Simulation summary

Q: What does rVV10 give for a (001) slab of tetragonal IrNi₂ (space group I4/mmm) (20.6 Å thick film)?
A: The density of states within about 0.2 eV of the Fermi level is 1.729 states/eV per atom.

Q: What does MS-B86bl give for a (101̄0) thin film of triiron aluminide (approximately 9 Å in thickness, {10-10}-oriented with respect to the parent hexagonal axes)?
A: The density of states within about 0.2 eV of the Fermi level is 0.735 states/eV per atom, the spin polarisation near the Fermi level is -35.32 % and the largest spin moment on one atom is 2.522 μB.